DFT results

AMSET (r2SCAN's bands fitted to HSE06's, with spin-orbit coupling) predicts that In8Ga3AlAs12 [I-4] (temperature: 300, bands: hse06, carriers: electrons, doping: 19) has a thermoelectric power from AMSET for 10¹⁹ electrons/cm³ at 300 K of -44 μV K⁻¹, a peak n-type thermoelectric power factor S²σ at 300 K from AMSET of 11.8 μW/(cm K²), a maximum n-type power factor along the best axis at 300 K (AMSET) of 12.0 μW/(cm K²), a ratio of the maximum n-type power factor along the best axis to the worst-axis power factor at the same carrier concentration (AMSET, 300 K) of 1.0 and a ZT at optimal n-type doping (T = 300 K, assumed κ_L) of 0.27.